{"compound": "the reaction SiH3CH3* → SiH2CH3* + H* on Si-terminated NiSi2(111)", "method": "rev-vdW-DF2", "Si-H distance in the transition state (breaking bond) [Å]": 1.76, "magnitude of the transition state's imaginary frequency (rigid slab) [cm-1]": 557, "net Bader charge on the adsorbate in the transition state [e]": -0.19, "zero-point correction to the forward barrier [eV]": -0.07}
{"compound": "surface reaction SiH₂F₂_ads → SiHF₂_ads + H_ads on single-crystal Ir(211)", "method": "rev-vdW-DF2", "remark": "it probably has a faster way to split; the saddle is mainly another motion than the bond's breaking", "Si-H distance in the transition state (breaking bond) [Å]": 1.48, "magnitude of the transition state's imaginary frequency (rigid slab) [cm-1]": 54, "net Bader charge on the adsorbate in the transition state [e]": -0.03, "zero-point correction to the forward barrier [eV]": 0.00}
{"compound": "the reaction SiH3N(CH3)2* → SiH2N(CH3)2* + H* on Si-terminated tetragonal MoSi2(112) precovered with 12.1 O per nm²", "system": "1.24 nm² cell", "method": "rev-vdW-DF2", "remark": "the layer has a lower arrangement that the search missed; the surface itself rearranges; may include a further rebuilding of the surface", "Si-H distance in the transition state (breaking bond) [Å]": 1.88, "magnitude of the transition state's imaginary frequency (rigid slab) [cm-1]": 169, "net Bader charge on the adsorbate in the transition state [e]": 0.01, "zero-point correction to the forward barrier [eV]": -0.08}
{"compound": "SiH₂N(CH₃)₂_ad → SiHN(CH₃)₂_ad + H_ad on PtSi (011) (Si-terminated, axes b < a < c)", "method": "rev-vdW-DF2", "Si-H distance in the transition state (breaking bond) [Å]": 2.42, "magnitude of the transition state's imaginary frequency (rigid slab) [cm-1]": 209, "net Bader charge on the adsorbate in the transition state [e]": -0.36, "zero-point correction to the forward barrier [eV]": -0.09}
{"compound": "CoSi(100), Co/Si-terminated: cyclo[CH(SiH)CHCHCHCH]* → cyclo[CH(Si)CHCHCHCH]* + H*", "method": "rev-vdW-DF2", "Si-H distance in the transition state (breaking bond) [Å]": 2.23, "magnitude of the transition state's imaginary frequency (rigid slab) [cm-1]": 242, "net Bader charge on the adsorbate in the transition state [e]": -0.02, "zero-point correction to the forward barrier [eV]": -0.06}
{"compound": "dissociation of adsorbed SiHF₃ into SiF₃* and H* on Si-terminated Mo₃Si(110)", "method": "rev-vdW-DF2", "Si-H distance in the transition state (breaking bond) [Å]": 2.08, "magnitude of the transition state's imaginary frequency (rigid slab) [cm-1]": 294, "net Bader charge on the adsorbate in the transition state [e]": -0.62, "zero-point correction to the forward barrier [eV]": -0.05}
{"compound": "surface reaction SiH₂CH₃_ads → SiHCH₃_ads + H_ads on single-crystal W(110)", "method": "rev-vdW-DF2", "Si-H distance in the transition state (breaking bond) [Å]": 2.23, "magnitude of the transition state's imaginary frequency (rigid slab) [cm-1]": 413, "net Bader charge on the adsorbate in the transition state [e]": -0.54}
{"compound": "surface reaction Si₂H₆_ads → SiH₃SiH₂_ads + H_ads on single-crystal Mo(111)", "method": "rev-vdW-DF2", "remark": "it probably has a faster way to split", "Si-H distance in the transition state (breaking bond) [Å]": 2.26, "magnitude of the transition state's imaginary frequency (rigid slab) [cm-1]": 292, "net Bader charge on the adsorbate in the transition state [e]": -0.83, "zero-point correction to the forward barrier [eV]": -0.04}